Calculated properties

Sc3InS6 (space group I41/amd) by r²SCAN -> formation enthalpy -1.83 eV atom⁻¹
GaAlTeO6 (space group P42nm) by r2SCAN+rVV10 -> splitting between the lowest and next conduction bands at the conduction band minimum 1.51 eV, minimum energy spacing between the highest and second-highest valence bands near the band edge 0.48 eV, smallest principal effective mass of holes 1.30 mₑ, maximum eigenvalue of the hole effective-mass tensor 1.81 mₑ, energy separation between the VBM and the opposite-spin valence band edge 0.00 eV, energy separation to the next band at the valence band maximum 0.85 eV